{"formula": "LaPd₃Ge", "sg": "Imma, orthorhombic", "xc": "PET-MAD-S 1.6 (machine-learned potential)", "bulk modulus [GPa]": 108}
{"formula": "Au₅Cu₄Ga₂", "sg": "C2/m, monoclinic", "xc": "PET-OMat-S (machine-learned potential)", "bulk modulus [GPa]": 120}
{"formula": "Ru₂Co₂CuAl₅", "sg": "P4/mmm, tetragonal", "xc": "SevenNet-l3i5 (machine-learned potential)", "bulk modulus [GPa]": 164}
{"formula": "CdZn5Se4S2", "sg": "P31m", "xc": "SevenNet-l3i5 (machine-learned potential)", "bulk modulus [GPa]": 58}
{"formula": "TiCrP", "sg": "P6̄2m, hexagonal", "xc": "GGA-PBEsol", "bulk modulus [GPa]": 222}
{"formula": "RuCo₆", "sg": "R3̄, rhombohedral", "xc": "SevenNet-l3i5 (machine-learned potential)", "bulk modulus [GPa]": 208}
{"formula": "Mg₃CdTe₄", "sg": "Pm3̄m, cubic", "xc": "PBEsol+SOC", "bulk modulus [GPa]": 51}
{"formula": "Y₆AuAg₅", "sg": "P2/m, monoclinic", "xc": "GGA-PBEsol", "remark": "doubtful: it relaxed to a cell whose proportions differ from the given one's by over 8%", "bulk modulus [GPa]": 79}